Compound; Space group; Case; Theory; Remark; Result
Si3N4/Al0.25Ga0.75N structure with polar interfaces; -; "N atom (bonded to 2 Si at 1.64 to 1.66 Å with an angle of 152°; 0.0 Å from the defect's centre; 3.5 Å into the amorphous Si3N4 from the interface at the N face (000-1) of Al0.25Ga0.75N) at an N dangling bond (backed by two Si) (charge -1; 3.5 Å into the amorphous Si3N4 from the interface at the N face (000-1) of Al0.25Ga0.75N) in a stack"; HSE06 ΔSCF; "atoms' shifts narrowly missed their lab check; one small model of the interface"; core-level N 1s binding-energy shift (relative to the same atom without the defect) -2.61 eV
zinc-blende InP; F-43m; N on P's site next to a vacancy of P, charge +1, atom: N with 4 In at 2.18 to 2.28 Å, part of the defect; r²SCAN ΔSCF; "such values missed their lab check; one k-point can split like atoms by about 0.3 eV"; "core-level N 1s binding-energy shift (relative to N on P's site at charge 0) 0.36 eV; initial-state part of the N 1s shift (relative to N on P's site at charge 0) 0.38 eV; final-state (screening) part of the N 1s shift (relative to N on P's site at charge 0) -0.02 eV"
clean monoclinic HfO2(001) surface; -; N atom (bonded to 2 C and Si, and to Hf of the surface) of intact adsorbed SiMe2(NMe2)2, θ = 0.95 nm⁻²; r²SCAN ΔSCF on r²SCAN+rVV10 geometries; "not checked against measurements; the surface is metastable, as it has a lower form; a bond of the surface opens"; "core-level N 1s binding-energy shift (relative to N bonded to 2 C and Si in gaseous SiMe2(NMe2)2) 1.33 eV; initial-state part of the N 1s shift (relative to N bonded to 2 C and Si in gaseous SiMe2(NMe2)2) 2.70 eV; final-state (screening) part of the N 1s shift (relative to N bonded to 2 C and Si in gaseous SiMe2(NMe2)2) -1.37 eV"
β-trisilicon tetranitride; P63/m; complex of Ti incorporated on the Si sublattice and Mg incorporated on the Si sublattice (TiSi–MgSi), charge -2, atom: N with 1 Si at 1.66 Å, 1 Ti at 1.77 Å and 1 Mg at 1.95 Å, 1.8 Å from the defect; PBEsol ΔSCF on r²SCAN geometries; such values missed their lab check; "core-level N 1s binding-energy shift (relative to the same site in the perfect crystal) -2.57 eV; core-level N 1s binding-energy shift (relative to the mean over N's sites in the perfect crystal) -2.47 eV"
(101)-oriented α-cristobalite SiO2 with a single-silanol surface concentration of 4.9 × 10¹⁴ cm⁻²; -; "N atom (in C11H24N3Zr; bonded to 2 C and Zr; accepting an H bond from O; one of 2 alike) of reacted ZrCp(NMe2)3 (turned into C11H24N3Zr (with H from the slab, on O)), θ = 0.61 nm⁻²"; PBEsol ΔSCF on r²SCAN+rVV10 geometries; "not checked against measurements; other products may be lower"; core-level N 1s binding-energy shift (relative to N bonded to 2 C and Zr in gaseous ZrCp(NMe2)3, a mean over 3 such atoms) 0.24 eV
bare Ru(0001); -; "N atom (in C8H24N4Ta; bonded to 2 C and Ta, and to Ru of the surface; N-C 1.46 Å, N-Ta 2.32 Å, N-surface Ru 2.15 Å) of reacted Ta(NMe2)5 (split into C8H24N4Ta (on Ru) and C2H6N (on Ru)), coverage 0.99 per nm²"; PBEsol ΔSCF on r²SCAN+rVV10 geometries; "not checked against measurements; other products may be lower"; core-level N 1s binding-energy shift (relative to N bonded to 2 C and Ta in gaseous Ta(NMe2)5, a mean over 5 such atoms, after adding the adsorbate-free surface's work function) 0.80 eV
(OH + H)/Si(100)-(2×1) (one pair per dimer, all OH on one side of the row); -; "N atom (in C6H19AlN3; bonded to 2 C and Al; accepting an H bond from O) of reacted Al(NMe2)3 (turned into C6H19AlN3 (with H from the slab, on O)), θ = 0.85 nm⁻²"; HSE06 ΔSCF on r²SCAN+rVV10 geometries; "not checked against measurements; the surface is metastable, as it has a lower form; other products may be lower"; core-level N 1s binding-energy shift (relative to N bonded to 2 C and Al in gaseous Al(NMe2)3) -0.71 eV
SiO2 on Si3N4; -; "N atom (bonded to 2 Si at 1.73 to 1.79 Å and 1 Sb at 2.07 Å; bonded to the added Sb; 5.0 Å into the amorphous Si3N4 from the other interface) at a Si dangling bond (backed by three N) with Sb in place of the Si (charge +1; spin moment 1 μB; 6.7 Å into the amorphous Si3N4 from the interface) in a stack"; HSE06 ΔSCF; "atoms' shifts narrowly missed their lab check; one small model of the interface; the mean of any spin-split line"; core-level N 1s binding-energy shift (relative to the same atom without the defect) 0.28 eV
aluminium nitride; -; complex of Zr incorporated on the Al sublattice and Zr incorporated on the Al sublattice (ZrAl–ZrAl), charge -2, atom: N with 2 Al at 1.78 Å and 2 Zr at 2.10 to 2.26 Å, 2.1 Å from the defect; PBEsol ΔSCF on r²SCAN geometries; such values missed their lab check; core-level N 1s binding-energy shift (relative to the perfect crystal) -2.16 eV